First-principles data

HSE predicts that RhAsP (space group #14) has a median photon energy of the optical transitions of 4.000 eV.
PBE0 gives ZnSbI (space group #11) a median photon energy of the optical transitions of 5.281 eV.
HSE predicts that TiAg2K2S4 (space group #1) has a median photon energy of the optical transitions of 5.970 eV.
TASK predicts that M'-TaYO4 has a median photon energy of the optical transitions of 10.36 eV.